Simulation summary

Task: estimate the ωB97M-V//ωB97X-D3(BJ) result for the gas-phase dissociative ionization e⁻ + LaCl3(AsH3) → LaCl3 + AsH3⁺ + 2 e⁻ (remark: not checked against measurements).
Answer: thermodynamic threshold energy at 0 K 10.27 eV

Task: estimate the PBEsol on HSE06 geometries result for the vacancy–Cu complex (V_O–Cu_Zn) in wurtzite ZnO [P6₃mc] (charge +2, spin 1/2, about Cs symmetry, nucleus: Zn with 4 O at 1.96 to 2.02 Å, 3.09 Å from the atom with the most spin, mean of 2 alike).
Answer: eQV_zz/h (⁶⁷Zn) 6.47 MHz and ∫(ρ↑ − ρ↓) dV over the atom's Voronoi cell 0.004 electrons

Q: What does HSE06-D3(BJ) on r2SCAN+rVV10 geometries give for an antiparallel bilayer of HfSe2 on GaSe sliding from AbbA BaC to AbbA CbA stacking (sites lettered from the bottom, anions in capitals, strained to a common lattice) (remark: not checked against measurements)?
A: The shift in the vacuum electrostatic potential step, Δ(V_above − V_below) is -26.8 mV and the switchable P_2D (half the absolute change in vertical dipole per area) is 0.119 pC/m.

Task: estimate the CCSD(T)//ωB97X-D3(BJ) result for the Sn + Br dissociation channel of the isolated SnBr molecule (remark: not checked against measurements; an atom's spin-orbit lowering may be too small).
Answer: energy required to break the bond at T = 0 K 3.28 eV

Q: What does rev-vdW-DF2 give for Rh(211) slab with a CH₃O adsorbate layer (surface cell area 1.07 nm²) (remark: the surface itself rearranges; may be far too high, as forms that rebuild the surface were set aside)?
A: The work function for an areal density of 14.1 adsorbates per nm² is 3.93 eV and the average Bader charge per adsorbate at a coverage of 14.1 nm⁻² is -0.41 e.

Q: What does PBE0-D3(BJ)//ωB97X-D3(BJ) give for the gas-phase protolysis MoO2I2 + HCl → MoO2ClI + HI (remark: the same calculation in ωB97M-V missed its lab check on transition metals' reaction enthalpies)?
A: The enthalpy of reaction at 298 K is 3.7 kJ/mol.

Task: estimate the r2SCAN+rVV10 result for SiH₄ on hydroxylated SrO-terminated tetragonal SrTiO₃(001) with 3.3 μ2-OH (Sr–OH–Sr) and 3.3 lattice OH per nm² (molecular adsorbate, areal density 0.83 nm⁻²) (remark: the real surface's reconstruction is left out; the surface is metastable, as it has a lower form).
Answer: surface distortion energy 0.82 eV, ΔE_def of the adsorbate 2.11 eV, adsorbate-surface interaction energy E_int at the adsorbed geometry -4.18 eV, ΔE_c,nl on adsorption (nonlocal dispersion term) -0.25 eV, change in zero-point energy upon adsorption 0.11 eV and top harmonic vibrational wavenumber of the adsorbate 1969 cm-1

Q: What does PW6B95-D3(BJ)//ωB97X-D3(BJ) give for the gas-phase oxidative addition Cu(hfac) + Si2H6 → Cu(SiH3)2(hfac) (hfac: hexafluoroacetylacetonate) (remark: the same calculation in ωB97M-V missed its lab check on activation energies)?
A: The H(TS) − ΣH(isolated starting reactants) at 298 K for step 2 of 2 on the singlet path is -86.5 kJ/mol.

Q: What does CCSD(T)//ωB97X-D3(BJ) give for the gas-phase dissociative electron attachment e⁻ + V(O)Me → VMe + O⁻ (remark: not checked against measurements; some of this molecule's thresholds have a large triples correction)?
A: The thermodynamic threshold energy at 0 K is 5.34 eV.

Q: What does r²SCAN give for Ti substituting for Al at the (112) antiphase boundary in NiAl [Pm3̄m] (displacement vector 1/2[111̄]) (remark: not checked against measurements)?
A: The segregation energy at the site closest to the fault plane (negative = bound) is -0.201 eV.

Q: What does one-shot HSE06 on r2SCAN+rVV10 orbitals and geometries give for a free-standing (110) film of 6 cation layers cut from tetragonal (P42/nmc) ZrO2 (indexed on a 3.6 × 3.6 × 5.2 Å cell, with 2 × (O replaced by NH) on each face per 26 Å² cell) (remark: not checked against measurements; it may have no barrier to the lower form; sensitive to the arrangement of H; only metastable)?
A: The shift in bulk-based ionization potential from the bare-slab value (averaged over both surfaces) is -1.91 eV.

Q: What does HSE06 give for a Ga vacancy with added 2 H near the interface of amorphous SiO2 on amorphous InGaZnO4 (model 2) (2.4 Å into the a-InGaZnO₄ from interface 1) (remark: one site in one model; the defect moves or rebonds away from this site; includes a wider rearrangement of the stack; this method missed its lab check)?
A: The +3/+1 trap level above the valence band edge of amorphous InGaZnO₄ is 1.21 eV and the +1/-1 trap level above the valence band edge of amorphous InGaZnO₄ is 1.37 eV.